DFT results

monoclinic HfO2 in P21/c, Pb on Hf's site, net spin 1 μB at charge +1 and 0 μB at charge 0
functional: hybrid DFT (HSE06)
remark: such energies were too low in their lab check
Eem for electron capture at q = +1 (vertical, if radiative): 4.30 eV